DFT results

HSE06 predicts that a Si atom (bonded to 1 H at 1.74 Å and 3 C at 1.83 to 1.90 Å; bonded to the added H; 0.4 Å into the 4H-SiC from the interface) at interstitial H (charge +1; 2.1 Å into the 4H-SiC from the interface) in a stack of SiO2/4H-SiC(1-100) (remark: one small model of the interface) has a q_IAO(Si) in the ground state of 1.19 e.